DFT results

optB88-vdW predicts that Tl2SrO2 (R-3m) has a calculated band gap of 1.60 eV.

WC gives ZnMg4SSeTe3 (Cm) a formation energy of -0.88 eV per atom.

PBEsol predicts that Cd3Mn3S2Se4 (P-3m1) (remark: not the ground state) has a lowest optical phonon at the zone centre (negative if imaginary) of 39.75 cm⁻¹.

r²SCAN predicts that Al3BP3As (Pmm2) ((001) plane strained biaxially by +1.5%) (remark: without LO-TO splitting) has a highest zone-center phonon frequency of 623 cm⁻¹.

SevenNet-0 (machine-learned potential) predicts that Pb3InO (Pm-3m) has a lowest optical phonon at the zone centre (negative if imaginary) of -129.7 cm⁻¹.

r²SCAN gives InGaSc4N6 (Cm) a hole mass (harmonic mean over directions) of 0.552 m_e.

r²SCAN predicts that Pt2Al3 (I4/mmm) has a resistivity times mean free path, ρλ (along c) of 56.46 10⁻¹⁶ Ω m².

r2SCAN+rVV10 gives P8SeS3 (Cm) a formation energy of -0.08 eV per atom.